Simulation summary

NaYF4 (R-3m), (11-20) surface, 5.7 Å film by PBE (remark: doubtful: it includes the strain energy of another functional's geometry) -> surface energy 0.4 J/m^2
vanadium aluminum carbide MAX phase (P6₃/mmc), (101̄0) surface, 12.6 Å thin film by r2SCAN (remark: doubtful: it includes the strain energy of another functional's geometry) -> surface energy 3.3 J/m^2
YScN₂ (P4/mmm), (110) surface, 11.7 Å thin film by SevenNet-0+D3(BJ) (machine-learned potential) -> surface energy 1.4 J/m^2
B27 titanium monosilicide, (100) surface, 13.1 Å thin film by vdW-DF-cx (remark: doubtful: it includes the strain energy of another functional's geometry) -> surface energy 2.8 J/m^2
LaNiSi (I4₁md), (110) surface, 5.9 Å thin film by PW91 (remark: doubtful: it includes the strain energy of another functional's geometry) -> surface energy 1.3 J/m^2
ThHg₂ (P6₃/mmc), (112̄0) surface, 9.7 Å thin film by PET-OMat-S (machine-learned potential) -> surface energy 0.9 J/m^2
PtIr (R-3m), (11-20) surface, 5.5 Å film by PET-OMAD-S (machine-learned potential) -> surface energy 2.7 J/m^2
Li₄CdP₂ (R3̄m), (112̄0) surface, 6.6 Å thin film by PBE+D3(BJ) (remark: doubtful: it includes the strain energy of another functional's geometry) -> surface energy 0.7 J/m^2
GeSiC (Imm2), (010) surface, 6.8 Å thin film by PBE+D3(BJ) -> surface energy 1.8 J/m^2
γ-TiCu, (101) surface, 11.1 Å thin film by PET-OMAD-S (machine-learned potential) -> surface energy 2.3 J/m^2
WGeSi (Cmcm), (010) surface, 16.1 Å thin film by PBEsol (remark: doubtful: it includes the strain energy of another functional's geometry) -> surface energy 2.2 J/m^2
TiPtSi₂ (Pmc2₁), (010) surface, 14.0 Å thin film by r2SCAN -> surface energy 1.4 J/m^2
InGaNSb (P3m1), (11-20) surface, 3.9 Å film by MACE-MPA-0 (machine-learned potential) -> surface energy 0.2 J/m^2
Li₃LaCSe (P3m1), (112̄0) surface, 4.0 Å thin film by AM05 (remark: doubtful: it includes the strain energy of another functional's geometry) -> surface energy 0.7 J/m^2
Ti₂BC (P2₁/m), (100) surface, 8.7 Å thin film by PBE (remark: doubtful: it includes the strain energy of another functional's geometry) -> surface energy 1.6 J/m^2
Ti₂AlSi₃ (Amm2), (010) surface, 7.2 Å thin film by PET-OMAD-S (machine-learned potential) -> surface energy 2.2 J/m^2
ZnSnO₃ (zinc metastannate) (C2/m), (100) surface, 12.6 Å thin film by SevenNet-0 (machine-learned potential) -> surface energy 0.6 J/m^2
TiAgAl₂ (P4/mmm), (110) surface, 4.1 Å thin film by EAM (force field) -> surface energy 1.1 J/m^2
IrSn₂ (Fm3̄m), (111) surface, 11.0 Å thin film by MACE-MPA-0 (machine-learned potential) -> surface energy 0.7 J/m^2
ordered Ga₀.₅Al₀.₅ (Aem2), (100) surface, 4.6 Å thin film by PET-OMat-S (machine-learned potential) -> surface energy 0.6 J/m^2
CuInO₂ (copper indium oxide) (P3m1), (112̄0) surface, 8.6 Å thin film by r2SCAN+SOC (remark: doubtful: it includes the strain energy of another functional's geometry) -> surface energy 0.6 J/m^2
ordered PtGe₀.₅Si₀.₅ (Pmn2₁), (100) surface, 7.3 Å thin film by MACE-MPA-0 (machine-learned potential) -> surface energy 1.2 J/m^2
MgSiSb2 (Pna21), (010) surface, 9.0 Å film by PBE+D3(BJ) -> surface energy 0.6 J/m^2
zinc-blende FeN (F-43m), (110) surface, 10.3 Å film by LDA (remark: doubtful) -> surface energy 2.0 J/m^2
PtAu (P6̄m2), (112̄0) surface, 12.5 Å thin film by EAM (force field) -> surface energy 0.8 J/m^2
α-quartz SiO2 (P3221), (0001) surface, 9.1 Å film by PBE (remark: doubtful: it includes the strain energy of another functional's geometry) -> surface energy 2.3 J/m^2; vs measured: SiO2 (quartz, P3121): mean surface energy = 0.78 J/m² (powder)
CdHg2Zn3Se6 (Cm), (010) surface, 6.3 Å film by Stillinger-Weber (force field) -> surface energy 0.7 J/m^2
B2 rhodium aluminide, (110) surface, 10.6 Å thin film by PET-MAD-S 1.6 (machine-learned potential) -> surface energy 2.1 J/m^2
LaAgOS (lanthanum silver oxysulfide) (P4/nmm), (100) surface, 12.3 Å thin film by PBE -> surface energy 0.8 J/m^2
LiCl (lithium chloride) (P6₃mc), (101̄0) surface, 13.6 Å thin film by r2SCAN (remark: doubtful: it includes the strain energy of another functional's geometry) -> surface energy 0.3 J/m^2
Cd₂ZnSTe₂ (P3m1), (112̄0) surface, 6.5 Å thin film by PBE (remark: doubtful: it includes the strain energy of another functional's geometry) -> surface energy 0.2 J/m^2
CuPt-ordered GaAs₀.₅Sb₀.₅, (112̄0) surface, 6.3 Å thin film by revPBE (remark: doubtful: it includes the strain energy of another functional's geometry) -> surface energy 0.4 J/m^2